{"compound": "ordered MoS1.5Te0.5", "space_group": "Cm", "system": "2D slab, 1 ML", "method": "PBE+D3(BJ)", "theoretical smallest direct gap [eV]": 1.508}
{"compound": "(1 0 0)-oriented Co2ZrSi2 surface", "space_group": "I4/mmm", "system": "5.6 Å thick", "method": "rev-vdW-DF2", "theoretical band gap [eV]": 0.0}
{"compound": "In2PO5", "space_group": "P-1", "method": "HSEsol", "theoretical widest gap near the Fermi level [eV]": 2.944, "theoretical gap between filled and empty levels [eV]": 2.944}
{"compound": "LiMn2InTe4", "space_group": "I-42m", "system": "V_Mn^0, 32 atoms per supercell, pure elements as reference", "method": "BLYP", "remark": "doubtful: it includes the strain energy of another functional's geometry", "formation energy [eV]": 1.5}
{"compound": "W2S3Se", "space_group": "Cm", "system": "sheet, 3 layers", "method": "HSE06", "remark": "doubtful", "electron affinity [eV]": 3.3}
{"compound": "ilmenite-type magnesium metasilicate", "experiment": "bulk modulus 210 GPa (akimotoite, isothermal, from P-V-T fit)", "method": "GGA-PBE", "bulk modulus [GPa]": 191}
{"compound": "(1 1 0)-oriented NaCr2S4 surface", "space_group": "P2/m", "system": "14.9 Å thick", "method": "GGA-PBE", "surface energy [J/m²]": 0.3}
{"compound": "YTh3", "space_group": "Pm-3m", "method": "LDA", "remark": "doubtful: it includes the strain energy of another functional's geometry", "energy of mixing from Th and Y in the Fm-3m structure [meV/atom]": 48.29}
{"compound": "SnSi3", "space_group": "P-4m2", "method": "PET-OMAD-S (machine-learned potential)", "energy of mixing from Si and Sn in the Fd-3m structure [meV/atom]": 110.3}
{"compound": "Ta2Mo", "space_group": "Fmmm", "method": "GGA-PBE", "transverse speed of sound in a polycrystal [km/s]": 2.171, "elastic Debye temperature [K]": 280.7}
{"compound": "ordered Si1.5Ge0.5C", "space_group": "C2221", "method": "PET-OMAD-S (machine-learned potential)", "elastic Debye temperature [K]": 757.8}
{"compound": "HgGeSb2", "space_group": "R3m", "system": "Si_Sb (next to 3 Ge and 1 Hg), 1 of 14 replaced", "method": "GGA-PBEsol", "density of states within about 0.4 eV of the Fermi level [states/eV per atom]": 0.349}
{"compound": "antifluorite diiridium phosphide", "system": "Se_P, 1 of 8 replaced", "method": "GGA-PBE", "lattice constant a [Å]": 5.619, "mean distance from the doped site to its 8 nearest neighbours [Å]": 2.488, "change in volume per atom [%]": 1.562}
{"compound": "ordered Hf0.5Ti0.5GeSi", "space_group": "F222", "system": "Zr_Ti, 1 of 6 replaced", "method": "r²SCAN", "density of states within about 0.4 eV of the Fermi level [states/eV per atom]": 0.330}
{"compound": "ordered PtSSe0.5Te0.5", "space_group": "Pm", "system": "I_Te, 1 of 4 replaced", "method": "PBE+D3(BJ)", "substitution energy [eV]": 0.4}
{"compound": "Li2AuF5", "space_group": "Cmcm", "method": "PET-MAD-S 1.6 (machine-learned potential)", "formation energy [eV per atom]": -2.1}
{"compound": "Hf2WTiC4", "space_group": "C2/m", "method": "MACE-MPA-0 (machine-learned potential)", "shear modulus (Hill average) [GPa]": 205.8, "Young's modulus (Hill average) [GPa]": 505.6}
{"compound": "Fe2NiO3", "system": "(001)-oriented slab, ~13 Å thick", "method": "GGA-PBE", "magnetic moment [μB per atom]": 1.7}
{"compound": "sudburyite (palladium antimonide)", "space_group": "P63/mmc", "method": "LDA", "density of states within about 0.4 eV of the Fermi level [states/eV per atom]": 0.435}
{"compound": "LaAlO3 (lanthanum aluminate)", "space_group": "Imma", "experiment": "LaAlO3 (phase not stated): static permittivity 23.4 (microwave substrate)", "method": "GGA-PBEsol", "static dielectric constant": 26}
{"compound": "SnMgTiTe4", "system": "Sn_Mg^0 in a sheet, 28 atoms per supercell, pure elements as reference", "method": "r²SCAN", "remark": "doubtful: it includes the strain energy of another functional's geometry", "formation energy [eV]": 0.7}
{"compound": "TiNbO4", "space_group": "P21/c", "method": "MACE-MPA-0 (machine-learned potential)", "shear modulus (Hill average) [GPa]": 72.22, "Young's modulus (Hill average) [GPa]": 192.4}
{"compound": "PdSe2 (palladium diselenide)", "space_group": "Pa-3", "system": "(0 1 0) face, 6.3 Å thick", "method": "GGA-PBEsol", "density of states within about 0.2 eV of the Fermi level [states/eV per atom]": 0.262}
{"compound": "NbWCN", "space_group": "Pmm2", "system": "Hf_W, biaxially strained by -4.5% in the ordered crystal's own (010) plane, 1 out of 8", "method": "GGA-PBEsol", "lattice constant a [Å]": 2.711, "lattice constant b [Å]": 3.045, "lattice constant c [Å]": 4.848, "mean distance from the doped site to its 6 nearest neighbours [Å]": 2.200, "change in volume per atom [%]": 0.891}
{"compound": "TiMo", "system": "(001) film, about 10 Å thick ({211} on the underlying cubic axes), with Al for the outermost Ti", "method": "GGA-PBE", "density of states within about 0.2 eV of the Fermi level [states/eV per atom]": 0.830}
{"compound": "Ta2N", "space_group": "P-31m", "experiment": "a = 5.255, c = 4.919 Å (trigonal); Ta2N (P63/mmc): density 15.6 g/cm³ (300 K, bulk material)", "method": "GGA-PBE", "density [g/cm³]": 15.43, "mean distance to the nearest neighbour [Å]": 2.157, "lattice constant a [Å]": 5.317, "lattice constant c [Å]": 4.959, "mean distance from Ta to its 3 nearest neighbours [Å]": 2.166}
{"compound": "SrCd2As2", "space_group": "P-3m1", "system": "V_Cd^0, +1.2% biaxial epitaxial strain on (0001) (ordered-phase indexing), 30-atom simulation cell, elemental phases as reference", "method": "PBE+D4", "remark": "doubtful: it includes the strain energy of another functional's geometry", "formation energy [eV]": 2.0}
{"compound": "NbW2GeSi5", "space_group": "Cm", "method": "GGA-PBE", "density of states within about 0.4 eV of the Fermi level [states/eV per atom]": 0.240}
{"compound": "SnGeSiN4", "space_group": "Pm", "system": "neutral Si-on-Ge antisite (site 2 of 2), 28-atom cell", "method": "r²SCAN", "mean outward shift of the defect site's first shell of neighbours [Å]": -0.087, "largest shift of a host atom [Å]": 0.132}
{"compound": "IrPd2NiGe2", "space_group": "P-4m2", "system": "neutral Ge-on-Ir antisite, 24-atom cell", "method": "LDA", "remark": "doubtful: the average over energy may be far from the value at the Fermi level itself, and can even change the other way", "density of states within about 0.4 eV of the Fermi level [states/eV per atom]": 0.345}
{"compound": "ordered Sc0.5Al0.5N", "space_group": "C2", "method": "GGA-PBE", "shear modulus (Hill average) [GPa]": 152.0, "Young's modulus (Hill average) [GPa]": 369.0}
{"compound": "ZnSiN2 (zinc silicon nitride)", "space_group": "R3m", "system": "(11-20) face, 7.6 Å thick", "method": "HSE06@PBE", "electron affinity [eV]": 3.9}